Task: estimate the r²SCAN result for neutral V_{C} in TiTa3C4 (space group Pm-3m) (site 3d at 0.5 0 0, C-rich).
Answer: ΔE_f 0.75 eV

Q: What does r²SCAN give for the Ti6AuGa (110) surface (space group Pm-3) (outermost layer 2 Ti, subsurface 2 Ti and AuGa)?
A: The WF is 3.92 eV.

Q: What does r2SCAN+rVV10 give for the Mn2TaSe6 (40-1) surface (space group C2/m) (outermost layer Se, subsurface MnSe)?
A: The WF is 5.32 eV.

Q: What does HSE give for the Ba3OS2 (10-12) surface (space group P-3m1) (outermost layer Ba, subsurface S, from the bulk band edges)?
A: The E_vac − E_CBM is 1.59 eV.